DFT results

compound & system & functional & remark & result \\
\hline
amorphous mixed oxide of indium, gallium and zinc in the atomic proportions 2:3:1 & O atom (bonded to 3 In and 1 Ga; to 2 In and 1 Ga without the defect; 2.76 Å from the defect) at interstitial H (charge -1; as a hydroxyl; nearest metals Ga at 2.5 Å, In at 2.7 Å, In at 2.8 Å, In at 3.0 Å and Ga at 3.0 Å) & DFT (r2SCAN) & such values missed their lab check; a learned potential made the glass; it may ionize in a larger cell; metals trap two of the electrons, and in HSE06 such forms are almost never as stable as charge +1 & electric quadrupole coupling constant C_Q of the O-17 nucleus -2.98 MHz; asymmetry parameter of the nuclear quadrupole interaction 0.81 \\
amorphous Ga-Zn oxide (Ga:Zn = 1:2) & O atom (of a hydroxyl; neighbours Zn at 1.97 Å (which has 4 O), Zn at 2.07 Å (4 O), Zn at 2.08 Å (4 O); H at 0.973 Å; 0.97 Å from the defect) at interstitial H (charge +1; as a hydroxyl; nearest metals Zn at 2.5 Å, Zn at 2.5 Å, Zn at 2.5 Å, Zn at 2.8 Å and Zn at 2.8 Å) & r²SCAN with half a core hole & such values missed their lab check; a learned potential made the glass & O K-edge XAS onset shift vs. the same atom in the defect-free structure 2.59 eV; O K-edge XANES centroid shift (same atom, with defect minus without) 1.24 eV \\